Calculated properties

Fe incorporated on the Al sublattice in alpha-Al₂O₃ (charge -1, spin 2, about C1 symmetry, nucleus: Al with 6 O at 1.86 to 1.98 Å, 3.43 Å from the atom with the most spin) was studied in r2SCAN on HSE06 geometries, where its aluminum-27 nuclear quadrupole coupling eQV_zz/h equals -4.09 MHz and its integrated spin magnetization in the atom's Voronoi volume equals 0.003 electrons.